Simulation summary

| crystal | method | remark | log10 k_fwd (s⁻¹) at 200 °C | log10 k_fwd (s⁻¹) at 300 °C | log10 k_fwd (s⁻¹) at 400 °C | log10 of the reverse rate coefficient in s⁻¹ per surface site at 300 °C, for unit coverages of the reacting species |
|---|---|---|---|---|---|---|
| reaction Mo((CH3)3CN)2* → Mo(CH3C(CH2)(CH3)N)((CH3)3CN)* + H* on Mo(110) | harmonic transition-state theory on r2SCAN+rVV10//rev-vdW-DF2 | the same calculation in rev-vdW-DF2 missed its lab check on barriers; a ligand is bound by another atom than usual | 7.1 | 8.0 | 8.7 | 0.9 |